{"compound": "HfSSe", "space_group": "#187", "system": "neutral V_S center, 24-atom cell, from the pure elements", "method": "PBE+D3(BJ)", "defect formation enthalpy ΔH_f [eV]": 2.1}
{"compound": "Bi2InSbTe6", "system": "neutral V_Te center (next to 2 Bi and 1 In) in a sheet, 20-atom cell, from the pure elements", "method": "SCAN", "remark": "doubtful: it includes the strain energy of another functional's geometry", "defect formation enthalpy ΔH_f [eV]": 1.2}
{"compound": "GeSb2Se4", "system": "neutral V_Sb center (site 2 of 2) in a sheet, 28-atom cell, from the pure elements", "method": "vdW-DF-C09", "remark": "doubtful: it includes the strain energy of another functional's geometry", "defect formation enthalpy ΔH_f [eV]": 1.6}
{"compound": "Ga6Se5Te", "system": "neutral V_Se center (site 3 of 3) in a sheet, 36-atom cell, from the pure elements", "method": "AM05", "remark": "doubtful: it includes the strain energy of another functional's geometry", "defect formation enthalpy ΔH_f [eV]": 2.9}
{"compound": "AlGaInPSb2", "space_group": "#4", "system": "neutral V_P center, 24-atom cell, from the pure elements", "method": "PET-OMAD-S (machine-learned potential)", "defect formation enthalpy ΔH_f [eV]": 2.5}
{"compound": "Hf3ZrC4", "space_group": "R-3m", "system": "neutral C vacancy (next to 3 Hf and 3 Zr), 32-atom cell, from the pure elements", "method": "r2SCAN", "remark": "doubtful: it includes the strain energy of another functional's geometry", "defect formation enthalpy ΔH_f [eV]": 1.8}
{"compound": "ordered Cd0.5Hg0.5Te", "space_group": "#156", "system": "neutral V_Te center (next to 3 Cd and 1 Hg), 36-atom cell, from the pure elements", "method": "PBEsol", "defect formation enthalpy ΔH_f [eV]": 1.8}
{"compound": "rhombohedral Sb2Se3", "system": "neutral Sb_Se center (6-fold site), 35-atom cell, Sb-rich", "method": "RPBE", "remark": "doubtful: it includes the strain energy of another functional's geometry", "defect formation enthalpy ΔH_f [eV]": 1.1}